{"formula": "cubic In2O3", "case": "Ag_{In} center, charge +1, spin 1/2, on the In site with 6 O at a mean 2.18 Å, about Ci symmetry, nucleus: Ag with 6 O at 2.04 to 2.24 Å, part of the defect and with the most spin", "xc": "HSE", "remark": "transition-metal guests' couplings missed their lab check; the orbital term is left out, and may be large", "silver-107 anisotropic hyperfine interaction parameter b (with A∥ = a + 2b) [MHz]": -20.6}
{"formula": "antiferrodistortive TiSrO3", "case": "Ag_{Ti} center, charge 0, spin 1/2, about C1 symmetry, nucleus: Ag with 6 O at 1.97 to 2.11 Å, part of the defect and with the most spin", "xc": "r²SCAN on HSE06 geometries", "remark": "transition-metal guests' couplings missed their lab check; this charge is never the stable one; some of the distortion may be the host's own; the orbital term is left out, and may be large", "silver-107 anisotropic hyperfine interaction parameter b (with A∥ = a + 2b) [MHz]": -23.7}